Simulation summary

We ran r2SCAN+rVV10 on a Ru (0001)/ZrC (110) stack and found that its interfacial work of separation is 4.55 J/m2, its interfacial work of adhesion (bounded above by 2γ of the metal) is 4.55 J/m2 and its contact angle (CA) is 66 deg.
When a film of Y3Al5O12 (110) (Ia-3d) on ZnSb (010) (Pbca) is calculated with r2SCAN+rVV10, the interfacial work of separation is 0.91 J/m2 and the interfacial dipole energy is -0.70 eV.
We ran r2SCAN+rVV10 on a film of Ag3Sn (100) (Pmmn) on Ni3Sn4 (100) (C2/m) and found that its interfacial work of separation is 1.69 J/m2 and its contact potential difference Φ(film) − Φ(substrate) is 0.04 eV.
We ran r2SCAN+rVV10 on a film of AlP (100) (F-43m) on ZnGa2Se4 (100) (I-4) and found that its interfacial work of separation is 2.17 J/m2.
When R-3 Ba2BiSbO6(11-20) on Ia-3d Y3Al5O12(110) is calculated with r2SCAN+rVV10, the interfacial work of separation is 1.46 J/m2 and the interfacial dipole energy is -0.45 eV.
We ran r2SCAN+rVV10 on a Sb (0001)/polar orthorhombic hafnia-type ZrO2 (110) stack (remark: this method failed a lab check: a work of adhesion's change between two substrates) and found that its interfacial work of separation is 0.53 J/m2, its interfacial work of adhesion (bounded above by 2γ of the metal) is 0.44 J/m2 and its contact angle (CA) is 0 deg.
We ran r2SCAN+rVV10 on a Pd (111)/α-cristobalite-type SiO2 (111) stack (remark: this method failed a lab check: a work of adhesion's change between two substrates) and found that its interfacial work of separation is 0.34 J/m2 and its interfacial work of adhesion (bounded above by 2γ of the metal) is 0.34 J/m2.
We ran r2SCAN+rVV10 on a film of W2C (010) (Pbcn) on Be2C (111) (Fm-3m) (remark: this method failed a lab check: work of separation) and found that its interfacial work of separation is 2.49 J/m2.
We ran r2SCAN+rVV10 on a film of NiB (010) (Cmcm) on NbP (001) (I41md) (remark: the work of separation and contact potential missed their lab checks) and found that its interfacial work of separation is 2.25 J/m2 and its contact potential difference Φ(film) − Φ(substrate) is 0.53 eV.
We ran r2SCAN+rVV10 on a film of NbAs (001) (I41md) on Fe3Al (110) (Fm-3m) (remark: the work of separation and contact potential missed their lab checks) and found that its interfacial work of separation is 2.40 J/m2 and its contact potential difference Φ(film) − Φ(substrate) is -0.38 eV.
When a film of Ir3Ge7 (100) (Im-3m) on YSi2 (001) (I41/amd) is calculated with r2SCAN+rVV10 (remark: the work of separation and contact potential missed their lab checks), the interfacial work of separation is 2.00 J/m2 and the contact potential difference Φ(film) − Φ(substrate) is -0.15 eV.
When a film of GaN (10-10) (P63mc) on SiO2 (10-10) (P3221) is calculated with r2SCAN+rVV10, the interfacial work of separation is 2.16 J/m2 and the interfacial dipole energy is -0.64 eV.
When a film of Ga2S3 (010) (Cc) on MgSiAs2 (110) (I-42d) is calculated with r2SCAN+rVV10, the interfacial work of separation is 0.41 J/m2.
We ran r2SCAN+rVV10 on a film of TlF (100) (Pbcm) on C (110) (Fd-3m) and found that its interfacial work of separation is 0.30 J/m2 and its interfacial dipole energy is -0.02 eV.
We ran r2SCAN+rVV10 on a film of FeB (001) (Pnma) on CuAlO2 (10-10) (P63/mmc) (remark: this method failed a lab check: work of separation) and found that its interfacial work of separation is 1.53 J/m2.
We ran r2SCAN+rVV10 on a film of BaSiF6 (10-10) (R-3m) on SiO2 (110) (I-42d) and found that its interfacial work of separation is 0.79 J/m2 and its interfacial dipole energy is 0.44 eV.
When a film of NbP (001) (I41md) on Tc (0001) (P63/mmc) is calculated with r2SCAN+rVV10 (remark: the work of separation and contact potential missed their lab checks), the interfacial work of separation is 4.09 J/m2, the shortest nearest-neighbor distance across the interface is 2.34 Å and the contact potential difference Φ(film) − Φ(substrate) is -0.17 eV.
We ran r2SCAN+rVV10 on a film of NbO (110) (Pm-3m) on NbSe3 (001) (P21/m) and found that its interfacial work of separation is 1.47 J/m2, its shortest nearest-neighbor distance across the interface is 2.53 Å and its contact potential difference Φ(film) − Φ(substrate) is -2.86 eV.
We ran r2SCAN+rVV10 on a film of SrTa4O11 (10-12) (P6322) on ScN (100) (Fm-3m) and found that its interfacial work of separation is 1.21 J/m2, its shortest nearest-neighbor distance across the interface is 2.03 Å and its interfacial dipole energy is 0.81 eV.
When a Li (110)/ZrC (110) stack is calculated with r2SCAN+rVV10, the interfacial work of separation is 2.03 J/m2, the interfacial work of adhesion (bounded above by 2γ of the metal) is 1.10 J/m2 and the contact angle (CA) is 0 deg.
We ran r2SCAN+rVV10 on a film of AuSn (0001) (P63/mmc) on LaN (100) (Fm-3m) (remark: this method failed a lab check: work of separation) and found that its interfacial work of separation is 1.49 J/m2.
When a film of TaP (001) (I41md) on Mo3Al2C (100) (P4132) is calculated with r2SCAN+rVV10 (remark: the work of separation and contact potential missed their lab checks), the interfacial work of separation is 3.11 J/m2 and the contact potential difference Φ(film) − Φ(substrate) is 0.13 eV.
When a film of TaB2 (0001) (P6/mmm) on PdF4 (100) (Fdd2) is calculated with r2SCAN+rVV10 (remark: this method failed a lab check: work of separation), the interfacial work of separation is 6.35 J/m2.
We ran r2SCAN+rVV10 on a Bi (0001)/α-cristobalite-type SiO2 (111) stack (remark: this method failed a lab check: a work of adhesion's change between two substrates) and found that its interfacial work of separation is 0.15 J/m2, its interfacial work of adhesion (bounded above by 2γ of the metal) is 0.15 J/m2 and its contact angle (CA) is 121 deg.